At the HSE06 level, Ti6RuPd (Pm-3) (remark: without LO-TO splitting) shows a highest-frequency Γ mode without LO–TO splitting of 312 cm-1.

According to PBEsol, Eu1 Ga1 Ni2 (P63/mmc) (remark: without LO-TO splitting) has a highest-frequency Γ mode without LO–TO splitting of 268 cm-1.

At the MACE-MPA-0 (machine-learned potential) level, Co8 Hf3 Sc1 (R3m) (remark: without LO-TO splitting) shows a highest-frequency Γ mode without LO–TO splitting of 302 cm-1.

At the PET-MAD-S 1.6 (machine-learned potential) level, C1 Si7 Sn4 (P3m1) (remark: without LO-TO splitting) shows a highest-frequency Γ mode without LO–TO splitting of 591 cm-1.

At the LDA level, Bi1 Cu2 In2 Sb1 (P-4m2) (remark: without LO-TO splitting) shows a highest-frequency Γ mode without LO–TO splitting of 167 cm-1.

At the PET-OMat-S (machine-learned potential) level, Ir10 V1 W1 (Imm2) (remark: without LO-TO splitting) shows a highest-frequency Γ mode without LO–TO splitting of 238 cm-1.

At the PET-MAD-S 1.6 (machine-learned potential) level, Se3 Si1 Sr2 Te1 (P21/m) (remark: without LO-TO splitting) shows a highest-frequency Γ mode without LO–TO splitting of 437 cm-1.

At the PBEsol level, As1 Br2 Cl1 Sr3 (P4/mmm) (remark: without LO-TO splitting) shows a highest-frequency Γ mode without LO–TO splitting of 170 cm-1.

At the PET-OMat-S (machine-learned potential) level, Ge1 In1 (F-43m) (remark: without LO-TO splitting) shows a highest-frequency Γ mode without LO–TO splitting of 136 cm-1.

At the MACE-MPA-0 (machine-learned potential) level, HfTi4C4P (I4/mmm) (remark: without LO-TO splitting) shows a highest-frequency Γ mode without LO–TO splitting of 667 cm-1.

At the MACE-MPA-0 (machine-learned potential) level, C1 Ni2 P2 Sr2 (C2/m) (remark: without LO-TO splitting) shows a highest-frequency Γ mode without LO–TO splitting of 756 cm-1.

According to PET-OMat-S (machine-learned potential), C1 Fe2 La1 Zn2 (P4/mmm) (remark: without LO-TO splitting) has a highest-frequency Γ mode without LO–TO splitting of 489 cm-1.

At the MACE-MPA-0 (machine-learned potential) level, UCo2In (Fm-3m) (remark: without LO-TO splitting) shows a highest-frequency Γ mode without LO–TO splitting of 157 cm-1.

At the SevenNet-0 (machine-learned potential) level, Pu1 Se1 (Pm-3m) (remark: without LO-TO splitting) shows a highest-frequency Γ mode without LO–TO splitting of 89 cm-1.

At the optPBE-vdW level, O2 Pu2 S1 (P-3m1) (+2.4% [0001] uniaxial strain) (remark: without LO-TO splitting) shows a highest-frequency Γ mode without LO–TO splitting of 382 cm-1.

According to MACE-MPA-0 (machine-learned potential), Ga2 Mn1 Ni1 (P4/mmm) (remark: doubtful: it relaxed to a cell whose proportions differ from the given one's by over 8%; without LO-TO splitting) has a highest-frequency Γ mode without LO–TO splitting of 185 cm-1.

According to MACE-MPA-0 (machine-learned potential), AuGaGeSe4 (I-4) (remark: without LO-TO splitting) has a highest-frequency Γ mode without LO–TO splitting of 233 cm-1.

According to PET-OMat-S (machine-learned potential), Sc4RhCu2Ga (R-3m) (remark: without LO-TO splitting) has a highest-frequency Γ mode without LO–TO splitting of 239 cm-1.

According to PBEsol, Al1 Ga1 Rh2 V2 (P-6m2) (remark: without LO-TO splitting) has a highest-frequency Γ mode without LO–TO splitting of 352 cm-1.

According to PBEsol, O5 Ti1 W1 (Pmc21) (remark: without LO-TO splitting) has a highest-frequency Γ mode without LO–TO splitting of 1019 cm-1.

At the rVV10 level, HfNi2Zn (P4/mmm) (remark: without LO-TO splitting) shows a highest-frequency Γ mode without LO–TO splitting of 205 cm-1.

At the PET-OMAD-S (machine-learned potential) level, C6 Hf2 Ta7 (P1) (remark: without LO-TO splitting) shows a highest-frequency Γ mode without LO–TO splitting of 672 cm-1.

At the PBEsol level, Ca1 Ge1 Li1 (P63/mmc) (remark: without LO-TO splitting) shows a highest-frequency Γ mode without LO–TO splitting of 403 cm-1.

According to PET-MAD-S 1.6 (machine-learned potential), Mg4 Se2 Te3 Zn1 (Cm) (remark: without LO-TO splitting) has a highest-frequency Γ mode without LO–TO splitting of 300 cm-1.